DFT results

We ran HSE06//r2SCAN+rVV10 on the removal of one surface atom as NH3(g) on rearranged form of bare β-Si3N4(0001), after adsorbing 2.7 H per nm² (1.50 nm² cell) (remark: not checked against measurements; an upper bound) and found that its lowest-energy removal cost among the sites examined, any ligands taken off the surface is 6.73 eV.

When the first transition state in the aqueous cleavage of the Si-N bond of Si(NHSiH3)2(OH)-NHSiH3 (a cluster model of silicon nitride) by water (helped by acetic acid) (3 further explicit waters, etchant at 1 mol/L, associative path; at this point: Si-O forms and H transfer) is calculated with ωB97M-V/SMD//B3LYP-D4, the Si-N Wiberg bond order (bond to the leaving group) is 0.50, the net atomic charge of the silicon centre from intrinsic atomic orbitals is 1.77 e, the IAO atomic charge on the departing N atom is -0.94 e and the Si-O WBO (bond being formed) is 0.21.